compound; space group; case; functional; remark; magnetic moment [μ_B/atom]; experiment
pentavanadium octasulfide; C2/m, no. 12; -; DFT (PBEsol); -; 0.11; -
La3CoGa3Ge2; P-62m; (10-10) surface, 12.4 Å film; DFT (PBEsol); -; 0.00; -
Tb2Co2Al; Immm; (100) surface, 4.0 Å film; DFT (PBEsol); -; 2.46; -
Mn2Pd6Ag; C2/m, no. 12; (100) surface, 4.1 Å film; r2SCAN meta-GGA; not the ground state; 1.17; -
ScTiCo2; Fm-3m; -; r2SCAN meta-GGA; -; 0.27; -
Cd2Mn3O8; C2/m, no. 12; (110) surface, 15.1 Å film; DFT (PBEsol); not the ground state; 0.69; -
HfVS2Se2; Cm, no. 8; two-dimensional (2D) nanosheet, 2 layers; DFT-LDA; -; 0.18; -
hexagonal Laves phase SmOs2; -; -; DFT (PBEsol); -; 1.71; saturation moment per atom = 0.067 μB (MgZn2 type, 0 K)
AgCoF4; Cmmm; (010) surface, 14.5 Å film; PBEsol+U; not the ground state; 0.67; -
HfTaV2S8; P2/m, no. 10; two-dimensional (2D) nanosheet, 1 layer; r2SCAN+D3(BJ); -; 0.24; -
CuSiF6; P-1; -; vdW-DF; -; 0.12; -
La2Cr4Si3GeC2; I4mm; -; DFT (PBEsol); -; 0.08; -
MoRh2Co; I4/mmm, no. 139; (100) surface, 7.5 Å film; r2SCAN meta-GGA; -; 0.45; -
Fr2MoOCl5; I4mm, no. 107; (100) surface, 7.3 Å film; HSEsol; -; 0.11; -
CuAgB2F10; P4, no. 75; -; r2SCAN meta-GGA; doubtful; 0.07; -
NiAgF2; R-3m, no. 166; (11-20) surface, 4.4 Å film; HISS; -; 0.42; -
Mn2Co3NiAu2N; Fmm2, no. 42; -; OFR2; -; 1.19; -
VPd3; Pm-3m, no. 221; -; r2SCAN meta-GGA; -; 0.35; -
Fe2Pt3; Fdd2, no. 43; (010) surface, 9.7 Å film; DFT (PBEsol); doubtful: the cells may differ in a second way, such as a distortion that only some of them made, so their differences needn't come from the stated change; 1.45; -
ReMoAu10; Imm2, no. 44; -; WC; -; 0.14; -
Ti2V2GaS8; Imm2; -; HISS; -; 0.38; -
Ti5Mn4Co; P4/mmm, no. 123; (110) surface, 6.2 Å film; DFT (PBEsol); doubtful; 0.50; -
KNa2CrO4; I-42m, no. 121; (100) surface, 5.7 Å film; DFT (PBEsol); -; 0.12; -
BaSr2FeO5; -; (010) film, about 12 Å thick (on the ordered crystal's own axes), with Se for the outermost O; r2SCAN meta-GGA; -; 0.53; -
EuFCl; P4/nmm, no. 129; -; HSEsol; -; 2.33; -
TaCrAlC; -; (10-10) film, about 8 Å thick (on the ordered crystal's own axes); r2SCAN meta-GGA; -; 0.45; -
HoTl3; Pm-3m, no. 221; -; HSE06 hybrid DFT; -; 1.03; -
Cs2RhF4Cl2; I4/mmm, no. 139; (100) surface, 3.5 Å film; r2SCAN meta-GGA; -; 0.11; -
neodymium(III) nitride; Fm-3m, no. 225; (110) surface, 8.8 Å film; DFT-LDA; -; 1.49; -
Co4NiPtAl6; C2/m; -; r2SCAN meta-GGA; -; 0.23; -
Ti6Al2C; Fm-3m, no. 225; (111) surface, 9.4 Å film; BEEF-vdW; -; 0.20; -
ScTi2Co3; P4/mmm, no. 123; (110) surface, 8.4 Å film; r2SCAN+rVV10; doubtful; 0.17; -